At the DD-r2SCANH with spin-orbit coupling level, Ruddlesden–Popper SnCs2I2Cl2 (space group I4/mmm, #139) shows an Eg^dir − Eg (DD-r2SCANH) of 0.00 eV.
According to DD-r2SCANH with spin-orbit coupling, BaTaO2N (space group P4/mmm) has an Eg^dir − Eg (DD-r2SCANH) of 0.00 eV.
At the DD-r2SCANH with spin-orbit coupling level, InCsO2 (space group I-42d, #122) shows an Eg^dir − Eg (DD-r2SCANH) of 0.00 eV.
At the DD-r2SCANH with spin-orbit coupling level, NaYTiO4 (space group Pbcm) shows an Eg^dir − Eg (DD-r2SCANH) of 0.00 eV.
At the DD-r2SCANH with spin-orbit coupling level, SrAlO4B (space group Pccn, #56) shows an Eg^dir − Eg (DD-r2SCANH) of 0.02 eV.
According to DD-r2SCANH, TiK2F6 (space group P-3m1, #164) has an Eg^dir − Eg (DD-r2SCANH) of 0.00 eV.
At the DD-r2SCANH with spin-orbit coupling level, RbAlS2O8 (space group P-3m1, #164) shows an Eg^dir − Eg (DD-r2SCANH) of 0.03 eV.
According to DD-r2SCANH with spin-orbit coupling, In2CaO4 (space group Fd-3m, #227) has an Eg^dir − Eg (DD-r2SCANH) of 0.00 eV.
At the DD-r2SCANH with spin-orbit coupling level, CuK6AsO2 (space group C2/m, #12) shows an Eg^dir − Eg (DD-r2SCANH) of 0.06 eV.
At the DD-r2SCANH with spin-orbit coupling level, double perovskite NbAlCa2O6 shows an Eg^dir − Eg (DD-r2SCANH) of 0.07 eV.
At the DD-r2SCANH with spin-orbit coupling level, Ca2Sb2O7 (space group Fd-3m, #227) shows an Eg^dir − Eg (DD-r2SCANH) of 0.00 eV.
At the DD-r2SCANH with spin-orbit coupling level, InNaO2 (space group R-3m, #166) shows an Eg^dir − Eg (DD-r2SCANH) of 0.09 eV.
According to DD-r2SCANH with spin-orbit coupling, Li7O2I3 (space group I4/mmm) has an Eg^dir − Eg (DD-r2SCANH) of 0.35 eV.
At the DD-r2SCANH with spin-orbit coupling level, SrIF (space group Pnma, #62) shows an Eg^dir − Eg (DD-r2SCANH) of 0.00 eV.
At the DD-r2SCANH with spin-orbit coupling level, CdGeI (space group P-3m1, #164) shows an Eg^dir − Eg (DD-r2SCANH) of 0.00 eV.
At the DD-r2SCANH with spin-orbit coupling level, Pb2TlBr4Cl3 (space group C2/m, #12) shows an Eg^dir − Eg (DD-r2SCANH) of 0.00 eV.
At the DD-r2SCANH with spin-orbit coupling level, AlZnK3O4 (space group I222, #23) shows an Eg^dir − Eg (DD-r2SCANH) of 0.37 eV.
At the DD-r2SCANH with spin-orbit coupling level, β-TaBiO4 shows an Eg^dir − Eg (DD-r2SCANH) of 0.02 eV.
According to DD-r2SCANH with spin-orbit coupling, Ruddlesden-Popper CdCs2Cl4 has an Eg^dir − Eg (DD-r2SCANH) of 0.47 eV.
According to DD-r2SCANH with spin-orbit coupling, CdP2H6I2 (space group C2/m) has an Eg^dir − Eg (DD-r2SCANH) of 0.01 eV.
At the DD-r2SCANH with spin-orbit coupling level, ZrK2Br2Cl4 (space group C2/m, #12) shows an Eg^dir − Eg (DD-r2SCANH) of 0.00 eV.
According to DD-r2SCANH with spin-orbit coupling, YBi3As4O16 (space group P1, #1) has an Eg^dir − Eg (DD-r2SCANH) of 0.12 eV.
At the DD-r2SCANH with spin-orbit coupling level, YOCl (space group R-3m, #166) shows an Eg^dir − Eg (DD-r2SCANH) of 0.47 eV.
According to DD-r2SCANH with spin-orbit coupling, Sn2ThO4 (space group I4/mmm, #139) has an Eg^dir − Eg (DD-r2SCANH) of 0.16 eV.